Simulation summary

| Crystal | System | Method | Remark | Log10 of the reverse rate constant in s⁻¹ (400 °C) | Log10 of the reaction probability per collision (400 °C) |
|---|---|---|---|---|---|
| bare W(110) surface | reaction MoO2Br2 → MoO2Br* + Br* at a full inhibitor layer of butanethiol (bound by BuSH → C4H9S* + ½ H2; 6.1 per nm²), 10 Pa gas pressure, 1.48 nm² cell | transition-state theory on rev-vdW-DF2//r2SCAN+rVV10 | not checked against measurements; from a constrained structure, not a true saddle; the inhibitors move aside, over an unknown barrier; the top may be a constrained point on the way into the layer; with estimated vibrations | -7.9 | -24.1 |